Computed values

amorphous In-Ga-Zn-O (In:Ga:Zn = 1:4:1), O atom (bonded to 3 Ga; 2.01 Å from the defect) at interstitial H (charge +1; as a hydroxyl; nearest metals Ga at 2.3 Å, Ga at 2.6 Å, In at 2.7 Å, Zn at 3.0 Å and Ga at 3.2 Å) by LAK on r²SCAN geometries (remark: such values missed their lab check; a learned potential made the glass) => ¹⁷O quadrupole coupling constant (C_Q) 4.43 MHz
Al(CH3)3 adsorbed on Al-terminated RuAl(100) precovered with 1.9 PF3 per nm², 1.07 nm² cell by rev-vdW-DF2 (remark: an adsorbed state may be short-lived) => net charge of the adsorbed species by Bader analysis -0.24 e, adsorbate-induced work function change -0.32 eV, wavenumber of the stiffest harmonic adsorbate mode 3003 cm^-1
gas-phase silylation reaction NbI$_{5}$ + SiHCl$_{3}$ → Nb(SiCl$_{3}$)I$_{4}$ + HI by ωB97X-D3(BJ) => singlet TS entropy relative to isolated reactants (T = 298 K, p = 1 bar) -193.4 J/(mol K), change in zero-point energy on going from the free reactants to the singlet transition state -4.3 kJ mol⁻¹
TiC (Fm$\bar{3}$m), one Cl atom captured by the C monovacancy, Cl with 6 Ti and 12 C neighbors, including C vacancy formation, chemical potentials from gaseous Cl$_{2}$ for Cl and the pure element for C by PBEsol on rescaled r²SCAN geometries (remark: not checked against measurements) => solution energy E$_{sol}$ excluding zero-point energy 0.35 eV, E$_{sol}$ incl. r2SCAN ZPE 0.40 eV